DFT results

When BF4K (Ia-3d) is calculated with DFT-r2SCAN, the mass per unit volume is 2.26 g/cm³, the formation energy with respect to competing phases is 64 meV per atom and the energy of cohesion is 4.95 eV/atom. When BF4K (avogadrite, Pnma) is measured, the density is 2.5 g/cm³. When Mg9Si2Te12 (P-31m) is calculated with r2SCAN+rVV10, the magnetic moment is 0.00 μB per atom. We ran DFT-HSE06 on Mn13PbS13Se (R3) and found that its formation energy with respect to competing phases is 81 meV per atom. We ran DFT (LDA) on GePb2Y (061) (Cmcm) and found that its E_vac − EF is 4.19 eV. We ran r2SCAN+rVV10 on FrO3Pa (310) (Pm-3m) and found that its surface energy γ is 0.87 J/m^2. When CoSn-type PbRh (0001) is calculated with r2SCAN+rVV10, the E_vac − EF is 4.20 eV. We ran DFT-HSE06 on TlBaCaY(C2O4)4·8H2O (I-4) and found that its computed minimum direct band gap is 4.59 eV and its computed Eg^SOC is 4.56 eV. We ran DFT-r2SCAN on alpha-B2CuO6Sr2 and found that its mass per unit volume is 4.36 g/cm³, its formation energy with respect to competing phases is -4 meV per atom and its energy of cohesion is 5.98 eV/atom. When C2Cl2Nb4Se (R3m) is calculated with optB86b-vdW, the mass per unit volume is 6.37 g/cm³, the formation energy with respect to competing phases is 23 meV per atom and the total DOS at the Fermi energy is 0.35 per eV per atom. We ran r2SCAN+rVV10 on ordered Hg0.5Cd0.5P2 (Pc) and found that its heat of formation is -0.09 eV/atom. We ran DFT-r2SCAN on CuLiPt3 (P3m1) and found that its atomic volume is 14.0 Å³ per atom. When AgBiS2 (Pnma) is calculated with r2SCAN+rVV10, the mass per unit volume is 6.44 g/cm³, the formation energy with respect to competing phases is 38 meV per atom and the energy of cohesion is 3.26 eV/atom. In the lab, AgBiS2 (matildite, P-3m1) shows a density of 7.07 g/cm³. We ran r2SCAN+rVV10 on CuScTe2 (P3m1) and found that its compression modulus is 63 GPa. When AlBe4CuO6 (P63/mmc) is calculated with r2SCAN+U, the atomic volume is 7.8 Å³ per atom. We ran DFT-r2SCAN on GaRbS5Zn3 (C2/c) and found that its mass per unit volume is 3.79 g/cm³, its formation energy with respect to competing phases is 0 meV per atom and its energy of cohesion is 3.37 eV/atom. When Ir3MgO6 (110) (P21) is calculated with DFT-r2SCAN, the surface energy γ is 1.69 J/m^2.